MgAg$_3$, (100) slab, roughly 8 angstroms thick / DFT-PBEsol / work function: 4.1 eV
trigonal Sn2SSeTe2 (P3m1), I_Te center (site 1 of 2), 1-in-8 replacement / MACE-MPA-0 (machine-learned potential) (remark: doubtful: it includes the strain energy of another functional's geometry) / energy of substitution: -0.5 eV
PdNi2 (P-3m1), neutral Pd vacancy, 27-atom cell / DFT-PBE / mean density of states in a window of roughly ±0.4 eV centred on E$_F$: 1.529 states/eV per atom / spin polarization near the Fermi level: -65.72 % / total spin moment m$_s$ of the cell: 15.4 μ_B / maximum local spin moment: 0.806 μ_B
HfZrO$_4$(010) slab (P2$_1$/m), film 3.6 angstroms in thickness / HSE06@PBE / conduction band minimum below the vacuum level: 1.8 eV
diamond (C), (110) facet, H-terminated 10.1 Å slab / DFT-PBE / conduction band minimum below the vacuum level: 1.0 eV
La$_2$SOTe (I$\bar{4}$m2) / DFT-PBEsol (remark: doubtful: the cell and its end members may not have kept one structure) / energy relative to the composition-weighted average of La$_2$O$_2$Te and La$_2$S$_2$Te in their I4/mmm forms: 274.4 meV/atom
C49 TiSi$_2$(001) slab (Cmcm), film 5.3 angstroms in thickness / DFT-PBE (remark: doubtful: it includes the strain energy of another functional's geometry) / specific surface energy: 1.7 J/m^2
GaPb$_3$ (P6$_3$/mmc), v$_\text{Ga}^{0}$ center, in the gallium-rich limit, using a cell of 24 atoms / LAK (remark: doubtful: it includes the strain energy of another functional's geometry) / defect formation enthalpy ΔH$_f$: -0.4 eV
RuFe(110) slab (Pm$\bar{3}$m), film 10.5 angstroms in thickness / DFT-PBE / work function: 4.8 eV
La$_2$H$_5$ (I4$_1$/amd), v$_\text{H}^{0}$ center (14-fold site), in the lanthanum-rich limit, using a cell of 28 atoms / DFT-PBEsol / defect formation enthalpy ΔH$_f$: -0.3 eV
NiAs-type SnCu(10$\bar{1}$0) slab (P6$_3$/mmc), film 7.1 angstroms in thickness / DFT (LDA) / work function: 4.4 eV
CdHg$_2$Zn$_5$S$_8$ (Pm) / Stillinger-Weber (force field) / Hill-averaged shear modulus G$_H$: 30.84 GPa / Young's modulus (Voigt–Reuss–Hill average): 82.53 GPa / frequency of the highest optical mode at Γ in the computed cell: 462.3 cm⁻¹ / energy relative to the composition-weighted average of Hg$_3$Zn$_5$S$_8$ and Cd$_3$Zn$_5$S$_8$ in their Pm forms: 0.138 meV/atom / isotropic Poisson ratio (VRH): 0.338 / longitudinal sound speed in the polycrystalline material: 4.899 km/s
Si$_2$CGe (R3m), +0.5% biaxial strain in the (0001) plane, indexed on the ordered cell / DFT (r2SCAN) / mean density of states in a window of roughly ±0.4 eV centred on E$_F$: 0.152 states/eV per atom
Ni$_2$InBi (Pmn2$_1$) / SevenNet-l3i5 (machine-learned potential) / lowest zone-center optical phonon frequency (negative if imaginary): 67.25 cm⁻¹
InTe (P$\bar{6}$m2), 2D slab, number of layers: 1 / PBE+D3(BJ) / conduction band minimum below the vacuum level: 3.8 eV
Ge3Si3N8 (R3) / PBE0@PBE / computed maximum gap around the Fermi energy: 5.365 eV / computed energy gap between occupied and unoccupied states: 5.365 eV
Na$_2$ZnTaO$_4$ (P$\bar{6}$m2), v$_\text{Ta}^{0}$ center, relative to the pure elements, supercell of 32 atoms / DFT (r2SCAN) / defect formation enthalpy ΔH$_f$: 3.5 eV
Cd$_2$HgS$_2$Se (P3m1), F$_\text{i}^{0}$ center, 24 atoms per supercell / DFT-PBEsol (remark: doubtful) / total spin moment m$_s$ of the cell: 0.005 μ_B / maximum local spin moment: 0.000 μ_B
Mg$_4$I$_3$Br$_5$ (Cm) / PBE+D3(BJ) / orientationally averaged effective hole mass (harmonic average): 0.690 m_e / Hill-averaged shear modulus G$_H$: 10.19 GPa / Young's modulus (Voigt–Reuss–Hill average): 25.80 GPa / frequency of the highest optical mode at Γ in the computed cell: 288.5 cm⁻¹ / energy relative to the composition-weighted average of MgBr$_2$ and MgI$_2$ in their P$\bar{3}$m1 forms: 12.09 meV/atom / isotropic Poisson ratio (VRH): 0.266
In$_2$Ga$_3$AlN$_6$ (P3m1), Cd$_\text{Ga}$ center (site 2 of 3), doped with 16.7% cadmium / DFT-PBEsol (remark: doubtful) / total spin moment m$_s$ of the cell: 0.450 μ_B / maximum local spin moment: 0.280 μ_B
HfSnGe$_2$O$_8$ (P$\bar{1}$) / DFT (LDA) / average distance from Ge to its 6 nearest neighbors: 1.905 Å
HgGeSe$_2$ (Pmn2$_1$) / DFT-PBE (remark: doubtful: it relaxed to a cell whose proportions differ from the given one's by over 8%) / orientationally averaged effective hole mass (harmonic average): 1.071 m_e / Hill-averaged shear modulus G$_H$: 15.05 GPa / Young's modulus (Voigt–Reuss–Hill average): 36.85 GPa / isotropic Poisson ratio (VRH): 0.225 / longitudinal sound speed in the polycrystalline material: 2.517 km/s
Sc$_6$InAlN$_8$ (Pmmm), v$_\text{N}^{0}$ center (next to 2 Al and 4 Sc), relative to the pure elements, supercell of 32 atoms / SevenNet-l3i5 (machine-learned potential) / defect formation enthalpy ΔH$_f$: 3.1 eV
HfS$_2$ (P6$_3$/mmc) / PBE+D3(BJ) / E$_f$: -1.5 eV atom⁻¹